DFT results

Formula; Symmetry; Case; Theory; Calculated band gap [eV]
FeCuSi; Cmcm; -; HSEsol; 0.00
delafossite CuLaO2; -; -0.8% biaxial strain parallel to (10-10); hybrid DFT (HSE06); 3.80
SrCa3Cu4; P3m1; +2% uniaxial strain along [1-100], other dimensions held; hybrid DFT (HSE06); 0.00
Pt4CoNi; P4/nmm; -; hybrid DFT (HSE06); 0.00
NiCr8; I4/mmm, #139; -; r²SCAN+rVV10; 0.00
SnAgNi4; C2/m, #12; -; DFT (r2SCAN); 0.00
InMoMg2O6; R3, #146; -1% biaxial strain parallel to (0001); DFT (PBEsol); 0.00
CuBa2LiAs2; P-6m2, #187; -; hybrid DFT (HSE06); 1.13